| Crystal | Space group | Functional | Plasma energy ħω_p [eV] | RMS Fermi velocity [×10⁵ m/s] | ρλ [×10⁻¹⁶ Ω m²] | Lowest free-carrier plasma energy [eV] | Highest plasma frequency ωp in any direction [eV] | ρλ product along the best axis [×10⁻¹⁶ Ω m²] |
|---|---|---|---|---|---|---|---|---|
| PuFeCsS3 | P2_1/m, No. 11 | r²SCAN+rVV10 | 0.23 | 0.84 | 897 | 0.09 | 0.28 | 542 |